Computed values

compound  system  theory  remark  log10(r$_{net}$ / s⁻¹) per site at 150 °C, competing reactions neglected  log10(r$_{net}$ / s⁻¹) per site at 250 °C, competing reactions neglected  log10(r$_{net}$ / s⁻¹) per site at 350 °C, competing reactions neglected  log10(r$_{net}$ / s⁻¹) per site at 450 °C, competing reactions neglected
β-Si$_{3}$N$_{4}$(0001) with surface group densities of 6.0 nm⁻² (OH) and 6.0 nm⁻² (NH)  reaction aniline → NHPh* + H* (by N-H scission, opening one of the surface's Si-N bonds), 1.50 nm² supercell, gas pressure 10 Pa  transition-state theory on HSE06-D3(BJ)//r2SCAN+rVV10  r2SCAN+rVV10 missed its lab check on sticking probabilities; the product can fall back, so it assumes a further step that takes 1 s; the slab has a lower form; with estimated vibrations  -25.9  -23.6  -22.1  -21.1
SiOCH model surface of methylated a-SiO$_{2}$ (2.8 Si-CH$_{3}$/nm², 1.4 OH/nm²)  reaction O-H* + Si2H6 → O-SiH2(SiH3)* + H2, 1.45 nm² supercell, gas pressure 10 Pa  transition-state theory on optB88-vdW//r2SCAN+rVV10  r2SCAN+rVV10 missed its lab check on sticking probabilities; one patch of a glass that a learned potential made; the slab may have a lower form  -11.9  -9.5  -7.9  -6.7